Computed values

r²SCAN+rVV10 predicts that triclinic PdB2S4O16 (P-1) has a mean Bader charge on palladium atoms of 1.12 e, a mean Bader charge on boron atoms of 2.46 e, a mean Bader charge on sulfur atoms of 4.05 e and a mean Bader charge on oxygen atoms of -1.39 e.